Simulation summary

PBEsol+DMFT at 600 K, paramagnetic run on CoGa2Te4 [I-4], double counting: following, kelvin: 600 finished: Eg (DMFT, paramagnetic) = 1.3 eV, maximum persistent local moment μ_loc (one Cartesian component, paramagnetic DMFT) = 2.8 Bohr magnetons, maximum DMFT instantaneous local moment √⟨m_z²⟩ = 2.87 Bohr magnetons
DFT (PBE) run on Li2HfO3 [C2/c, No. 15] finished: formation energy from the elements = -2.8 eV/atom [measured: formation enthalpy -1774 kJ/mol, or -3.0644 eV/atom (monoclinic, 298 K)]
r2SCAN+rVV10 run on La4Zn2Sb5As3 [Pmm2] finished: formation energy from the elements = -1.0 eV/atom
DFT (PBE) run on ScSeCl [Pmmn, No. 59] finished: formation energy from the elements = -1.9 eV/atom
r2SCAN meta-GGA run on Ba2Pb2BiO8 [C2/m, No. 12] finished: atomic volume = 18 A^3/atom
r2SCAN meta-GGA run on Hf3Ni2IrH3 [P-1, No. 2] finished: D_calc = 13.29 g/cc, energy relative to competing phases = 105 meV atom⁻¹, E_coh = 5.25 eV/atom, density of states at the Fermi energy = 0.32 per eV per atom
r2SCAN meta-GGA run on La2SnOS4 [Pbam] finished: D_calc = 5.42 g/cc, E_coh = 5.24 eV/atom
r2SCAN meta-GGA run on ZrCoGeO [P4/nmm, No. 129] finished: atomic volume = 13 A^3/atom